Calculated properties

With r2SCAN+rVV10 with HSE06 band edges, we obtain for monoclinic arsenic telluride (001) with an orthorhombic PdP2O6(210) overlayer a barrier height for holes going from PdP2O6 to As2Te3 of -1.81 eV and a barrier height for electrons going from As2Te3 to PdP2O6 of 1.48 eV.